Compound	Symmetry	Case	Theory	Result
NbZrHf2O8	Amm2, orthorhombic	under uniaxial strain of -0.75% in the [100] direction	GGA-PBEsol	longest distance from Zr to its first shell of neighbours 2.355 Å; mean transverse strain 0.268 %
Zr2Hf3CN4	Immm, orthorhombic	-	GGA-PBEsol	longest distance from Zr to its first shell of neighbours 2.292 Å
ZrMgO3	Cm, monoclinic	under biaxial strain of -2.4% in the (001) plane	r²SCAN	longest distance from Zr to its first shell of neighbours 2.274 Å; strain normal to the (001) plane 2.146 %
GaZrSrSb	Amm2, orthorhombic	under uniaxial strain of -2% in the [100] direction	GGA-PBE	longest distance from Zr to its first shell of neighbours 2.965 Å; mean transverse strain 1.084 %